Simulation summary

Calculations on *CH3CNC → *CH2CNC + *H over Ru(10-15) with harmonic transition-state theory on RPBE//rev-vdW-DF2 yield a log₁₀ of the forward rate constant kf (s⁻¹) at 200 °C of 6.2, a log₁₀ of the forward rate constant kf (s⁻¹) at 300 °C of 7.3, a log₁₀ of the forward rate constant kf (s⁻¹) at 400 °C of 8.1 and a log10 kb (s⁻¹ per site, unit coverages) at 300 °C of 7.8.

Calculations on cyclo[C(CH2CH3)(O)CHCCHCH]* + * → cyclo[C(CH2CH3)(O)CCCHCH]* + H* over Rh(211) with harmonic transition-state theory on optB88-vdW//rev-vdW-DF2 (remark: the same calculation in rev-vdW-DF2 missed its lab check on barriers) yield a log₁₀ of the forward rate constant kf (s⁻¹) at 200 °C of 8.2, a log₁₀ of the forward rate constant kf (s⁻¹) at 300 °C of 9.2, a log₁₀ of the forward rate constant kf (s⁻¹) at 400 °C of 9.9 and a log10 kb (s⁻¹ per site, unit coverages) at 300 °C of 6.4.

Calculations on the reaction Mo(CH2CHCH2)Cp(CO)2* + O* → Mo(CH2CHCH2)(CO)2* + cyclo[CH(O)CHCHCHCH]* on Mo(321) with harmonic transition-state theory on optB88-vdW//rev-vdW-DF2 (remark: the same calculation in rev-vdW-DF2 missed its lab check on barriers; the barrier may be far too high, as the path may not begin at the reactant's lowest pose; only an estimate, as no saddle converged) yield a base-10 logarithm of the per-site forward rate constant in s⁻¹ at 200 °C and unit coverages of -28.5, a base-10 logarithm of the per-site forward rate constant in s⁻¹ at 300 °C and unit coverages of -21.0, a base-10 logarithm of the per-site forward rate constant in s⁻¹ at 400 °C and unit coverages of -15.8 and a log10 kb (s⁻¹ per site, unit coverages) at 300 °C of -17.5.

With harmonic transition-state theory on optB88-vdW//rev-vdW-DF2, we obtain for the reaction MoCl* + H* → Mo* + HCl* on Mo/N-terminated β-Mo2N(001) (remark: the same calculation in rev-vdW-DF2 missed its lab check on barriers) a base-10 logarithm of the per-site forward rate constant in s⁻¹ at 200 °C and unit coverages of -17.6, a base-10 logarithm of the per-site forward rate constant in s⁻¹ at 300 °C and unit coverages of -12.3, a base-10 logarithm of the per-site forward rate constant in s⁻¹ at 400 °C and unit coverages of -8.6 and a log10 kb (s⁻¹ per site, unit coverages) at 300 °C of 7.8.